rSCAN predicts that Pd3Se2 [R32] has an electronic density of states near the Fermi level (within about 0.2 eV) of 0.366 states/eV per atom.
DFT-r2SCAN gives Pt$_3$RhCa$_2$ [R$\bar{3}$m] (+2.25% [1$\bar{1}$00]/[0001] shear strain) an electronic density of states near the Fermi level (within about 0.2 eV) of 0.378 states/eV per atom, a strain energy of 1.883 meV atom⁻¹ and a shear stress of 1.455 GPa.
DFT (LDA) gives Ni$_5$Mn [P$\bar{6}$m2] an electronic density of states near the Fermi level (within about 0.2 eV) of 1.786 states/eV per atom, a spin polarization near E$_F$ of -42.40 % and a maximum local spin moment of 0.578 Bohr magnetons.
MVS gives Zr$_2$Si$_3$C$_5$ [Imm2] an electronic density of states near the Fermi level (within about 0.2 eV) of 0.099 states/eV per atom.
OFR2 predicts that Ru$_3$Nb$_2$Sc [P4/mmm] (in the YNb$_2$Ru$_3$ lattice) has an electronic density of states near the Fermi level (within about 0.2 eV) of 0.850 states/eV per atom.
DFT-HSE06 gives Ga$_2$La [Fd$\bar{3}$m] an electronic density of states near the Fermi level (within about 0.2 eV) of 0.507 states/eV per atom.
rVV10 gives Ta$_3$Se$_2$ [I4/mmm] an electronic density of states near the Fermi level (within about 0.2 eV) of 0.485 states/eV per atom, a G$_H$ of 36.19 GPa, a VRH-averaged elastic modulus E of 93.22 GPa, an elastic tensor component C$_{11}$ of 252.4 GPa, an elastic tensor component C$_{12}$ of 91.29 GPa and an elastic tensor component C$_{13}$ of 22.95 GPa.
DFT-PBEsol gives VNb2C2 [R-3m] an electronic density of states near the Fermi level (within about 0.2 eV) of 0.436 states/eV per atom, a G$_H$ of 140.2 GPa, a VRH-averaged elastic modulus E of 354.5 GPa, an elastic tensor component C$_{11}$ of 464.5 GPa, an elastic tensor component C$_{12}$ of 112.8 GPa and an elastic tensor component C$_{13}$ of 162.8 GPa.